Ti2NbAl9 [Fmmm, no. 69]; r2SCAN; avg. distance from Nb to its 12 NNs: 2.822 Å